Simulation summary

Compound & Symmetry & Case & Functional & Remark & Result \\
\hline
cadmium beryllium selenide CdBe₂Se₃ & #43 & - & r2SCAN+rVV10 & - & average volume per atom 20.3 Å³/atom \\
CoHf(BO3)2 & R-3 & - & r2SCAN+U & - & bulk modulus K 166 GPa \\
Sc₂Pd₈Si₃As₂ & #64 & - & r2SCAN & - & calculated energy gap 0.00 eV \\
MnW₇Se₁₅Br & #8 & - & r2SCAN+rVV10 & - & calculated energy gap 0.18 eV \\
Ca₄Pb₄Mg₄W₃TeO₂₄ & #1 & - & HSE06 & - & calculated energy gap 3.64 eV \\
manganese vanadium fluoride MnV₂F₁₂ & #4 & - & r2SCAN+U+rVV10 & - & bulk modulus K 22 GPa \\
lithium magnesium rhodium fluoride LiMg₄RhF₁₂ & #109 & (211) slab & r2SCAN & may be polar & surface energy 0.87 J/m^2 \\
MoAs₂Se & #2 & - & r2SCAN & - & average volume per atom 21.2 Å³/atom \\
CsTh2Sb3 & P21/m & - & r2SCAN+rVV10 & - & net magnetization 0.00 μB/atom \\
magnesium cobalt titanium nitride Mg₅Co₂Ti₇N₁₄ & #12 & (100) slab, slab: large & RPBE & - & RPBE adsorption energy of H -0.94 eV; RPBE adsorption energy of OH -0.16 eV; energy of adsorption of H minus that of OH using the Hammer–Hansen–Nørskov revised PBE (RPBE) functional -0.78 eV \\
lutetium tantalum oxide LuTa₃O₉ & #11 & - & r2SCANh & - & calculated minimum direct energy gap 4.93 eV; calculated energy gap including spin-orbit interaction 4.74 eV; mass per unit volume 9.11 g/cc; energy relative to the most stable decomposition products 4 meV atom⁻¹ \\
Ge₃Te₂O₁₂ & #148 & - & HSE06 & - & calculated energy gap 4.09 eV \\
OsSi2P4 & P21 & - & r2SCAN & - & net magnetization 0.00 μB/atom \\
calcium platinum germanide Ca₂Pt₄Ge₃ & #64 & - & r2SCAN & - & formation energy from the elements -0.83 eV per atom \\
aluminum vanadium oxide Al₃VO₆ & #146 & - & HSE06 & - & calculated energy gap 3.39 eV \\
chalcopyrite zinc germanium dinitride & - & - & the study of doping limits (r2SCAN, against HSE06's band edges) & - & p-type pinning energy relative to the VBM 1.17 eV; n-type doping limit below the CBM -0.21 eV \\
Be3Al2Ge3As8 & I-43m & - & PBEsol & - & shear modulus G 47 GPa; Young's modulus 116 GPa \\
Mg₅Tl₂In₁₂Si₅As₄P₂₀ & #121 & - & r2SCAN & - & bulk modulus K 67 GPa \\
CsNdIr4Si4 & P4/nmm & - & r2SCAN & - & average volume per atom 20.7 Å³/atom \\
intermetallic Y₄ScPt₃ & #140 & H interstitial & r2SCAN & - & binding energy E_b of one inserted H atom 0.90 eV; V(host + one H atom) − V(host) 0.2 Å3; H-induced change in net cell magnetic moment (one atom added) 0.00 μB \\
PdGaGeIrTe₂ & #14 & - & r2SCAN+rVV10 & - & formation energy from the elements -0.45 eV per atom \\
intermetallic CoRuCu & #156 & - & r2SCAN & - & bulk modulus K 215 GPa \\
Cu2S3 & P-3m1 & (11-22) surface & r2SCAN & perhaps lowered by a distortion & surface energy 0.19 J/m^2 \\
NaZr6Co2Ni2As7 & P-6m2 & - & r2SCAN & - & average volume per atom 18.5 Å³/atom \\